Computed values

IrCu3Al8 (C222), +1.5% biaxial strain parallel to (010) by GGA-PBE (remark: doubtful) -> energy relative to the unstrained structure 4.246 meV per atom
HfZrTi2O8 (C222), +2% biaxial strain parallel to (100) by r²SCAN -> energy relative to the unstrained structure 6.287 meV per atom, ⟨σ∥⟩ (tension positive) 4.101 GPa
Na2HCl (R-3m), -0.8% biaxial strain in the (0001) plane by GGA-PBEsol -> energy relative to the unstrained structure 0.422 meV per atom, ⟨σ∥⟩ (tension positive) -0.406 GPa
Zr3N2O3 (Cmc2_1), -2.25% biaxial strain parallel to (001) by PET-OMAD-S+D3(BJ) (machine-learned potential) -> energy relative to the unstrained structure 16.79 meV per atom, ⟨σ∥⟩ (tension positive) -8.738 GPa